Calculated properties

formula; system; functional; remark; C-H distance in the transition state (breaking bond) [Å]; magnitude of the transition state's imaginary frequency (rigid slab) [cm-1]; net Bader charge on the adsorbate in the transition state [e]; zero-point correction to the forward barrier [eV]
the reaction Ru(dmbd)(CO)3* → Ru(CH3C(CH)C(CH2)CH3)(CO)3* + H* on Ru(10-15); dmbd: 2,3-dimethylbutadiene; rev-vdW-DF2; it probably has a faster way to split; 1.59; 846; -1.53; -0.20
CH₂CHCH₂* → CH₂CHCH* + H* on Rh(111); -; rev-vdW-DF2; -; 1.60; 774; -0.22; -0.16
CH₂NH₂* → CHNH₂* + H* on Mo(111); -; rev-vdW-DF2; -; 1.65; 801; -0.73; -0.15
CHCC(C)CHCHC* → CCHCHC(C)CC* + H* on Ir(211); -; rev-vdW-DF2; -; 1.44; 839; -0.92; -0.15